monoclinic calcium silver fluoride Ca3Ag2F8 (space group P2/m, no. 10) | DFT (r2SCAN) | formation enthalpy: -3.19 eV per atom